Formula  Space group  System  Method  Remark  Result
bare (110)-oriented tungsten surface  -  C atom (bonded to 3 H and Si; one of 3 alike) of intact adsorbed trimethyl(pyrrolidino)silane, coverage 0.88 × 10¹⁴ cm⁻²  r2SCAN ΔSCF on r2SCAN+rVV10 geometries  its lab check passed, but had no case like this  core-level C 1s binding energy (from the Fermi level, calibrated to one measured line) 284.24 eV
alpha-GaN  -  Sc_Ga-Li_Ga pair, charge -1, spin 1/2, about C1 symmetry, nucleus: Ga with 4 N at 1.94 to 1.95 Å, 3.51 Å from the atom with the most spin  r2SCAN on HSE06 geometries  the isotropic part lacks core polarization; in a test radical the isotropic part was over 25% off the all-electron value  isotropic ⁶⁹Ga hyperfine coupling a -13.1 MHz; axial ⁶⁹Ga hyperfine coupling b (A∥ = a + 2b) 0.52 MHz
bulk NiF2  P42/mnm  etch reaction NiF2(s) + 2 pyridine(g) → NiF2(py)2(g) (py = pyridine)  ωB97M-V//r2SCAN+rVV10  only r2SCAN+rVV10 has a lab check's verdict; a structure isn't fully relaxed; another spin state is close in energy  overall reaction energy per atom removed 0.90 eV
a shorted capacitor of polar (Pca21) Hf0.5Zr0.5O2 (001) between RuAl(110) electrodes  -  8 cation planes thick, ordered alloy, CsCl-type RuAl strained to fit the film, abrupt single-domain model, polarization counted from cubic fluorite, with 1/2 O removed for each outermost cation at its top interface, polarized away from the top interface  PBEsol on r2SCAN+rVV10 geometries  the same calculation in HSE06 missed its lab check  electron barrier (interface that the polarization points away from) 1.18 eV; electron barrier (interface that the polarization points toward) 1.54 eV; hole barrier (interface that the polarization points away from) 2.87 eV; hole barrier (interface that the polarization points toward) 2.51 eV
indium zinc oxide (amorphous, 1 In per 1 Zn)  -  O vacancy (charge +1; the missing O was bonded to 1 In and 3 Zn; nearest metals In at 1.7 Å, Zn at 2.2 Å, Zn at 2.4 Å, Zn at 2.9 Å and Zn at 3.3 Å)  HSE  not checked against measurements; a learned potential made the glass; it may ionize in a larger cell  energy relative to the mean of the two neighbouring charge states (positive if this form is never stable) 0.87 eV
amorphous In-Ga-Zn-O (In:Ga:Zn = 2:3:1)  -  O atom (bonded to 1 In, 1 Ga and 1 Zn; 3.21 Å from the defect) at interstitial H (charge +1; as a hydroxyl; nearest metals Ga at 2.6 Å, In at 2.7 Å, In at 2.7 Å, Zn at 3.2 Å and Ga at 3.2 Å)  LAK on r2SCAN geometries  such values missed their lab check; a learned potential made the glass; includes a lasting rearrangement of the glass; the sign means little, as η is near 1  quadrupole coupling C_Q of ¹⁷O -2.16 MHz
amorphous In-Ga-Zn-O (In:Ga:Zn = 3:1:1)  -  In atom (with a share of the trapped electrons; neighbours O at 2.12, 2.17 and 2.33 Å; nearest metal Zn at 2.62 Å; 2.9 Å from the defect) at interstitial H (charge -1; as a hydroxyl; nearest metals Zn at 2.5 Å, Ga at 2.7 Å, In at 2.7 Å, Zn at 2.7 Å and In at 2.9 Å)  r²SCAN  such values missed their lab check, which had only other elements; a learned potential made the glass; it may ionize in a larger cell; metals trap two of the electrons, and in HSE06 such forms are almost never as stable as charge +1  quadrupole coupling C_Q of ¹¹⁵In -323 MHz; field-gradient asymmetry η 0.59
elementary step Mo(NH3)(CO)5* → Mo(NH2)(CO)5* + H* on β-Mo2N(001) (Mo/N termination)  -  -  optB88-vdW//rev-vdW-DF2  this method puts whole depositions too far uphill  reaction energy (each species adsorbed separately) 0.18 eV
OH/H-terminated Si0.5Ge0.5(100), OH on dimer Si and H on dimer Ge, on alternate sides of the row  -  recoil ejection of Si(OH) from the surface, kick along the outward normal to the group Si(OH) as a whole, which has 2 Si-Ge and 1 Si-Si bonds to the surface and whose Si lies 2.13 Å below the highest atom, 1.22 nm² cell at 0 K  HSE06 on r2SCAN geometries  not checked against measurements  frozen-atom removal energy (to take neutral Si(OH) far away with every atom frozen) 6.01 eV
indium gallium oxide (amorphous, 2 In per 1 Ga)  -  In atom (bonded to 5 O; 3.51 Å from the defect) at interstitial H (charge -1; as H on metal; nearest metals Ga at 1.5 Å, In at 2.5 Å, Ga at 2.6 Å, Ga at 3.1 Å and In at 3.4 Å)  HSE06 on r2SCAN geometries  such values missed their lab check, which had only other elements; a learned potential made the glass; usually not the lowest form at this charge; includes a lasting rearrangement of the glass  quadrupole coupling C_Q of ¹¹⁵In 309 MHz
fluorinated anatase TiO2(101) with terminal F at 5.2 per nm² and bridging F at 5.2 per nm²  -  etch step *TiF + HF(g) → *TiF-F + H (on 1 O), where F is shared with Ti (HF splitting its H-F bond), at a site with one Ti that starts bonded to O at 1.86, O at 1.93, O at 1.93, O at 1.96, O at 2.00 and F at 1.98 Å, 1.16 nm² cell  r2SCAN+rVV10  -  highest occupied level of the slab (before the step, relative to vacuum) -9.69 eV; lowest unoccupied level of the slab (before the step, relative to vacuum) -6.76 eV; change in the cell's outward dipole (at the transition state, from the surface before the step) -0.02 e Å
zircon-type ZrSiO4  -  P_Si, μ_tot(q = -2) = 1 μB, μ_tot(q = -3) = 0 μB, q = -2 in a metastable atomic configuration  r²SCAN  it has rearranged away from the named sites; one charge is never the lowest (negative U)  mass-weighted displacement ΔQ between the charge states (-2/-3) 3.57 amu^½ Å; largest displacement of an atom between the charge states (-2/-3) 0.44 Å